Q: What does r2SCAN+rVV10 give for a free-standing (001) film of 8 cation layers cut from monoclinic (P21/c) ZrO2 (in-plane lattice relaxed, with areas as cut, bare) (remark: not checked against measurements)?
A: The interlayer spacing between cation layers 1 and 2 (numbered from the surface, averaged over both faces) is 2.628 Å, the interlayer spacing between cation layers 2 and 3 (numbered from the surface, averaged over both faces) is 2.711 Å, the interlayer spacing between cation layers 3 and 4 (numbered from the surface, averaged over both faces) is 2.641 Å and the interlayer spacing between cation layers 4 and 5 (numbered from the surface, averaged over both faces) is 2.695 Å.

Task: estimate the r2SCAN+rVV10 result for I41/amd TiO2 (anatase) as a freestanding (101) slab 4 cation layers thick (2×1 cell, with 2 HF taken up on each face per 39 Å² cell) (remark: not checked against measurements).
Answer: interlayer spacing between cation layers 1 and 2 (numbered from the surface, averaged over both faces) 3.527 Å and interlayer spacing between cation layers 2 and 3 (numbered from the surface, averaged over both faces) 3.529 Å

Q: What does r2SCAN+rVV10 give for an isolated slab with 6 metal-atom layers built from bulk P21/c HfO2 in the (001) orientation (with 2 NH3 taken up on each face per 26 Å² cell) (remark: not checked against measurements)?
A: The interlayer spacing between cation layers 1 and 2 (numbered from the surface, averaged over both faces) is 2.604 Å, the interlayer spacing between cation layers 2 and 3 (numbered from the surface, averaged over both faces) is 2.588 Å and the interlayer spacing between cation layers 3 and 4 (numbered from the surface, averaged over both faces) is 2.592 Å.

Task: estimate the r2SCAN+rVV10 result for an isolated slab with 6 metal-atom layers built from bulk P21/c Hf0.5Zr0.5O2 in the (100) orientation (Hf and Zr in alternate planes, at +3% biaxial strain, bare) (remark: not checked against measurements).
Answer: interlayer spacing between cation layers 1 and 2 (numbered from the surface, averaged over both faces) 2.136 Å, interlayer spacing between cation layers 2 and 3 (numbered from the surface, averaged over both faces) 2.746 Å and interlayer spacing between cation layers 3 and 4 (numbered from the surface, averaged over both faces) 2.180 Å